Within PW91, an In-for-Pt substitution (In(Pt)) in orthorhombic PtSnSe4 (Imma) (1 out of 4) (remark: doubtful: it includes the strain energy of another functional's geometry) is found to have a substitution energy E_sub of 0.04 eV.